1. rhombohedral WRuC (R3m): DFT (PBEsol) ab-plane ρ × λ 8.293 10⁻¹⁶ Ω m², ρ0λ along c 22.98 10⁻¹⁶ Ω m²
2. CsSnIBr2 perovskite (P4/mmm), uniaxial strain ε = +2% along [110]: DFT-LDA mean atomic volume 40 Å³/atom
3. L21 CrFe2Al: DFT (PBE) net magnetization 0.2 μ_B/atom [expt.: saturation moment per atom = 0.417 μB (L21, 4.2 K)]
4. tetragonal Sr2PNbO6 (P4/mmm): SevenNet-l3i5 (machine-learned potential) C44 64.95 GPa
5. trigonal WMoNi3Al7 (P312): DFT (PBE) formation energy -0.2 eV/atom
6. monoclinic Pb2HfGeSi2N8 (Cm), with the lattice vectors of Sn2HfGeSi2N8: HSE06@PBE theoretical band gap 1.5 eV
7. orthorhombic Pr2NiC4 (Ibam): DFT (PBE) unit-cell parameter a 7.512 angstrom, b 10.39 angstrom, lattice parameter c 5.307 angstrom
8. trigonal CaHfS3 (P3m1): DFT (PBEsol) conduction-band effective mass 0.84 m₀
9. orthorhombic WReO6 (Pmma): r2SCAN meta-GGA formation energy -2.0 eV/atom
10. rhombohedral SnSiC2 (R3m): PBEsol+D3 formation energy 0.4 eV/atom
11. TiNbCo6 (P4/mmm), -0.75% biaxial strain in the (001) plane: r2SCAN meta-GGA relative change in the (001) interplanar spacing 0.754 %
12. triclinic KLi3GeO4 (P-1), (001)-plane biaxial strain: -1%: DFT (PBEsol) longest Ge–neighbour distance in the first coordination sphere 1.845 angstrom, relative change in the (001) interplanar spacing 0.604 %
13. hexagonal Mg2ZnO3 (P-6m2), uniaxial strain ε = +2.4% along [1-100]: MACE-MPA-0 (machine-learned potential) energy relative to the unstrained structure 1.682 meV/atom, tension-positive uniaxial stress 2.019 GPa
14. orthorhombic W2SSe3 (Pmn21), strained +3.6% in shear between [100] and [010]: DFT (PBEsol) (remark: doubtful: the k-points may have missed a band edge, or a crossing of bands) theoretical band gap 1.0 eV
15. fcc Ir: DFT (PBEsol) C44 281.2 GPa, ν_VRH 0.241, vL (polycrystal) 5.593 km/s, shear sound speed (polycrystalline) 3.265 km/s, θD^el 446.8 K [expt.: C44 = 256 GPa (fcc, 298 K), Poisson's ratio = 0.26 (fcc, 298 K, annealed), longitudinal speed of sound = 5.38 km/s (298 K), transverse speed of sound = 3050 m/s (fcc), Debye temperature = 425 K (A1)]
16. tetragonal BaPbTi2O6 (I4mm): DFT (PBE) lowest zone-centre optic mode frequency (negative when imaginary) 84.59 cm^-1, one-third of the trace of the high-frequency dielectric tensor 5.727, zero-frequency electronic refractive index (directional average) 2.393, Δn (ne − no) -0.134
17. orthorhombic Zn6B2C3O3 (Pmm2), at a pressure of 9 GPa: DFT (PBE) mean atomic volume 11 Å³/atom
18. monoclinic GaAlInP3 (Cm): DFT (PBEsol) reciprocal of the direction-averaged inverse hole effective mass 0.245 m₀, energy per atom referenced to the P3m1-ordered phase with 33% unlike pairs -7.406 meV/atom
19. rhombohedral BiCoO3 (R3c), (0001)-plane biaxial strain: -2%: DFT-LDA mean atomic volume 11 Å³/atom
20. rhombohedral MgZn4O5 (R3m), (10-10)-plane biaxial strain: -2%: rigid-ion Morse (force field) mean atomic volume 12 Å³/atom
21. tetragonal HfZrSi2O8 (I-4m2), at a pressure of 6 GPa: DFT (PBEsol) lowest zone-centre optic mode frequency (negative when imaginary) 108.0 cm^-1
22. FeTe (Cmcm): rSCAN net magnetization 0.0 μ_B/atom
23. cubic Na2YAuCl6 (Fm-3m), at a pressure of 6 GPa: WC theoretical minimum direct band gap 2.424 eV
24. D03-ordered Fe3Al: r2SCAN meta-GGA N(E) within ~0.2 eV of EF 0.917 states/eV per atom, ⟨vF⟩ 3.113 10⁵ m/s, spin polarisation of the electronic states near the Fermi level -61.51 %, max. atomic spin moment ms 2.508 Bohr magnetons [expt.: ordered moment = 2.2 μB (for Fe, Fe_I site with eight Fe neighbours, ordered compound)]